First-principles data

compound  symmetry  case  functional  calculated E_g [eV]
Ga3Al3As2Sb4  P3m1  -1.6% biaxial strain in the (10-10) plane  optPBE-vdW  0.00